{"formula": "Pd9Cu2Bi", "sg": "P4/mmm", "case": "nickel on the palladium site (Ni_Pd) (site 2 of 4), 1 out of 18", "xc": "r²SCAN", "lattice constant a [Å]": 3.978, "lattice constant c [Å]": 11.40, "mean distance from the doped site to its 12 nearest neighbours [Å]": 2.685, "change in volume per atom [%]": -0.840}